Computed values

α-quartz SiO2(0001) surface with 9.7 F atoms/nm², etch step (*O)SiF3 + CF2(g) → SiF3-CF2-*O (CF2 inserting into the Si-O back bond; once the site has reacted with 1 HF), simulation box with 1.44 nm² in-plane area; HSE06-D3(BJ)//r²SCAN+rVV10 with a ωB97M-V cluster correction (remark: not checked against measurements); energy of adsorption before reaction (negative = favourable) -0.19 eV; product energy relative to the separated reactants -0.30 eV
amorphous form of InGaZnO4, O atom (neighbours Ga at 1.89 Å (which has 4 O), Zn at 1.96 Å (4 O), Zn at 1.99 Å (4 O), Zn at 2.00 Å (4 O)), undefected host, quenched structure no. 6; LAK ΔSCF on r²SCAN geometries (remark: not checked against measurements; a learned potential made the glass); XPS chemical shift ΔE_b of the O 1s level relative to its mean in the defect-free film 0.86 eV
SiH4 adsorbed on Si-terminated C54-TiSi2(111) precovered with 17.6 Ti per nm², 1.36 nm² cell; rev-vdW-DF2 (remark: an adsorbed state may be short-lived; it may split as it lands); q_ads (Bader) -0.18 e; work function shift upon adsorption -0.24 eV; highest harmonic vibrational frequency of the adsorbate 2181 1/cm
MeSO3H adsorbed on amorphous Al2O3 with 7.2 OH per nm², coverage 0.90 per nm², intact; RPBE-D3//r²SCAN+rVV10 (remark: not checked against measurements; one small patch, and a learned potential made the glass; the surface is metastable, as it has a lower form; at best metastable, as a reacted form is lower in r2SCAN+rVV10); binding energy to the surface (negative if bound) -1.21 eV
amorphous In-Ga-Zn-O (In:Ga:Zn = 4:1:1), In atom (bonded to 6 O; 3.17 Å from the defect) at interstitial H (charge +1; as a hydroxyl; nearest metals Zn at 2.3 Å, In at 2.6 Å, Ga at 2.7 Å, In at 2.7 Å and In at 2.9 Å); r2SCAN (remark: such values missed their lab check, which had only other elements; a learned potential made the glass; includes a lasting rearrangement of the glass); QCC C_Q for In-115 -154 MHz; EFG tensor asymmetry 0.82
Si30C10O55H30 model of organosilicate glass (SiCOH) with a methyl-to-silicon ratio of 1:3, reaction Si-O + HF → Si-F + H-O of one molecule with one Si-O bond, site-averaged over 3 representative bonds; r²SCAN+rVV10 (remark: this method missed its lab check on reaction energies; the glass is a bond-switching model); overall reaction energy from the free gas molecule and guest-free glass to the product (negative if downhill) -0.06 eV
gaseous SeOBr, name: bromooxoselenium; ωB97M-V//ωB97X-D3(BJ) (remark: a ground state's spin is unsure); anion energy change on optimisation from the neutral molecule's geometry -0.33 eV
Si0.5Ge0.5(100)-(2×1) with the dangling bond of every dimer atom saturated by one H, C atom (in C4H10Al; bonded to 3 H and C; one of 2 alike) of reacted AlEt3 (split into C4H10Al (on Ge) and C2H5 (on Si)), coverage 0.82 × 10¹⁴ cm⁻²; r²SCAN+rVV10 (remark: one random arrangement of the alloy; other products may be lower); r(C-H) 1.09 angstrom; bond length d(C-C) 1.54 angstrom; height along the surface normal, measured from the adsorbate-free slab's topmost heavy atom 3.4 angstrom
rutile GeO2 (P42/mnm, No. 136), phosphorus at the oxygen position (P_O); r²SCAN with HSE06 band edges (remark: a further charge may be stable; this method missed its lab check); highest stable charge state 5 e; lowest stable net charge -1 e
*NH3 → *NH2 + *H on NH*-precovered Rh(111), 7.9 NH* nm⁻², slab area 1.01 × 10⁻¹⁴ cm² per cell; rev-vdW-DF2 (remark: the layer rearranges into a higher form than its reference, and a lower one may exist); N-H bond length in the transition state (breaking bond) 1.63 angstrom; imaginary frequency of the transition state (magnitude, rigid slab) 757 1/cm; net atomic Bader charges summed over the adsorbate in the transition state -0.22 e; ZPE(TS) − ZPE(reactant state) -0.20 eV
trigonal Te (P3121), N on Te's site; HSE06; shortest N–Te bond length, q = 0 1.95 angstrom; distance of the N atom from the lattice site, charge 0 0.87 angstrom; shortest N–Te bond length, q = -1 1.98 angstrom; distance of the N atom from the lattice site, charge -1 0.64 angstrom
clean tungsten (110) surface, reaction Ta(NtBu)(NMe2)3 → C10H26N4Ta* + H* (by C-H scission; Ta(NtBu)(NMe2)3 = (tert-butylimido)tris(dimethylamido)tantalum), 1.13 nm² surface unit cell, gas-phase pressure of 10 Pa; transition-state theory on r²SCAN+rVV10 (remark: this method missed its lab check on sticking probabilities; with estimated vibrations); k_B T² d ln k/dT for the reaction from the adsorbed state at 250 °C 0.40 eV; log10 of the attempt frequency for reaction from the adsorbed state in s⁻¹ at 250 °C 13.4; log10[k(250 °C)/s⁻¹] for the adsorbed precursor state reacting 9.5; decadic logarithm of the reverse reaction rate constant, k in s⁻¹, at 250 °C -4.7; log10 of the reaction probability at 250 °C 0.0
reaction TaNCl* → TaN* + Cl* on N-terminated ε-TaN(10-11); rev-vdW-DF2 (remark: this method puts whole depositions too far uphill); ΔE of reaction with adsorbates at infinite separation 0.15 eV
gaseous Ge(allyl)Me3, name: (allyl)trimethylgermane; PBE0-D3(BJ)//ωB97X-D3(BJ) (remark: not checked against measurements); ionisation energy (vertical) 8.54 eV; IE_ad 7.80 eV
the aqueous cleavage of the Si-O bond of Si(CH3)3-OSi(OH)3 (a cluster model of a silylated oxide or low-k film) by HF with H3O⁺, 3 further explicit waters, etchant at 1 mol/L, its parts already together, direct path with no adduct; PBE0-D3(BJ)/SMD//B3LYP-D4 (remark: this method missed its lab check); Gibbs free energy of activation ΔG‡ at 25 °C for the greatest climb from the reactants or any previously reached minimum 99.9 kJ/mol; log10 of the Eyring rate constant per bond (s⁻¹) at 25 °C and 1 M preassociated etchant -4.7
electron-attachment-induced dissociation of gaseous CH into C⁻ and a neutral hydrogen atom; ωB97M-V//ωB97X-D3(BJ) (remark: not checked against measurements); thermochemical threshold E_th(0 K) 2.13 eV
gaseous GeClI2, name: chlorodiiodogermyl radical; ωB97M-V//ωB97X-D3(BJ) (remark: not checked against measurements; probably a little low, as the bonds to iodine come out too short); electron affinity (vertical) 2.98 eV; anion vertical detachment energy 4.15 eV
hcp Ru(0001) / 6 atomic planes of O-terminated rutile RuO2(100) / hcp Ru(0001) junction, bottom-up, matched 12:5:12 in-plane cells, ≤ 3% lattice strain, aligned close-packed directions; r2SCAN (remark: this method missed its lab check; an idealized interface; a layer is distorted or partly rebuilt); interfacial adhesion energy of the top Ru on RuO2 2.44 J m-2
abstraction reaction TaI5 + CH3 → TaI4 + CH3I in the gas phase; transition-state theory with Eckart tunneling on PW6B95-D3(BJ)//ωB97X-D3(BJ) (remark: not checked against measurements; strong spin-orbit coupling is left out); log10 of the high-pressure-limit rate constant (cm³ molecule⁻¹ s⁻¹) at 100 °C -12.4; log10 of the high-pressure-limit rate constant (cm³ molecule⁻¹ s⁻¹) at 200 °C -12.4; log10 of the high-pressure-limit rate constant (cm³ molecule⁻¹ s⁻¹) at 300 °C -12.3; log10 of the high-pressure-limit rate constant (cm³ molecule⁻¹ s⁻¹) at 400 °C -12.3
a single W adatom at a close-packed step of Ag(100); transition-state theory on RPBE with r²SCAN+rVV10's prefactor (remark: the same calculation in r2SCAN+rVV10 missed its lab check on barriers; the adatom is metastable, as it's lower once it enters or rearranges the surface; the prefactor is assumed, and may be tenfold off); on-terrace surface-diffusion hopping rate per path at 25 °C 8.2e+06 s⁻¹; on-terrace surface-diffusion hopping rate per path at 100 °C 1e+08 s⁻¹; on-terrace surface-diffusion hopping rate per path at 250 °C 1.8e+09 s⁻¹; on-terrace surface-diffusion hopping rate per path at 400 °C 8.7e+09 s⁻¹
copper (100) surface, bare before adsorption, with 3.9 × 10¹⁴ Cl atoms/cm² adsorbed, removal of one surface atom as CuCl(g), periodic surface cell, 1.01 nm² in area; r²SCAN+rVV10 (remark: not checked against measurements; an upper bound); minimum removal energy over the sites sampled, any ligands coming from the surface 4.59 eV
an adlayer of IrCp on Si-terminated IrSi(011) (axes b < a < c), 1.57 nm² cell; optB88-vdW//rev-vdW-DF2 (remark: not checked against measurements); mean energy of formation per adsorbate from Ir(s), CH4(g) and H2(g) at 4.4 per nm² 5.61 eV
Pt(111)/w-GaN(0001)/Pt(111) capacitor in short circuit, 8-cation-plane slab, fcc Pt epitaxially strained to the slab, atomically abrupt contacts, no domain walls; PBEsol with a finer k-mesh on r²SCAN+rVV10 geometries (remark: the same calculation in HSE06 missed its lab check; in GaN, electron barriers came out too high and hole barriers too low); Schottky barrier for electrons Φ_Bn (P away from the contact) 1.13 eV; n-type Schottky barrier with polarisation pointing towards the interface 1.22 eV; p-type Schottky barrier with polarisation pointing away from the interface 0.78 eV; Schottky barrier for holes Φ_Bp (P toward the contact) 0.69 eV
3-atom Cu nanocluster on the Si(100)-(2×1) surface whose dimer atoms are each terminated by one Cl; r²SCAN+rVV10 (remark: this method missed its lab check; reactions weren't searched for, so a lower one may exist); energy of a surface-bond-breaking form relative to the ground-state intact form -0.93 eV